## ordered Mg$_{0.5}$Zn$_{0.5}$Ag (space group No. 225)
DFT-r2SCAN results
magnetization M: 0.00 μB/atom

## bismuth antimonide (space group No. 225)
r2SCAN+rVV10 results
width of the energy window where the principal components of Re ε differ in sign: 0.00 eV
chroma: 0.00
color coordinate L*: 99
CIE a*: 0.00
color coordinate b*: 0.00
minimum principal-axis plasma energy ħω_p,min: 5.61 eV

## HgIn$_4$P$_4$S (space group No. 160)
r2SCAN+rVV10 results
cell volume per atom: 25.5 Å3/atom

## Na$_2$CuSbS$_4$ (space group No. 121)
DFT-r2SCAN results
static k value: 17.1

## Y$_4$NiCu$_3$Si$_4$ (space group No. 187)
r2SCAN, for the best-conducting or the mean polarisation results
remark: above a zero of ε1 at 0.42 eV that is too damped to count
energy ħω_pl of the lowest plasma resonance (highest-conductivity or mean polarisation): 15.17 eV

## Mg2GaNbO6 (space group R3)
DFT-HSE06 results
calculated lowest direct bandgap: 5.26 eV

## BaDyS$_2$ (space group No. 227), wavelength: 555, thickness: 200
PBEsol, for the best-conducting or the mean polarisation results
energy ħω_pl of the lowest plasma resonance (highest-conductivity or mean polarisation): 1.95 eV

## alpha-NaFeO2 (space group R-3m)
r2SCAN+U results
density: 4.33 g/cm3
measured: NaFeO2 (phase not stated): density 4.05 g/cm³

## K2PdO2 (space group Immm)
r2SCAN+rVV10 results
cell volume per atom: 15.8 Å3/atom

## MgFeAlH$_6$ (space group No. 216)
DFT-r2SCAN results
magnetization M: 0.10 μB/atom

## Tl$_2$NiMnO$_6$ (space group No. 146), double counting: following, kelvin: 600
PBEsol+DMFT at 600 K results
smaller of the magnetic-ion shares of the valence and conduction band edge states in DMFT, taken as 0 when no gap exists or a wide band sets it: 40 %

## tantalum monophosphide (space group No. 109)
PBEsol, fully quasi-harmonic results
mean linear thermal expansion coefficient at 300 K (full QHA, PBEsol): 5.3 ×10⁻⁶ K⁻¹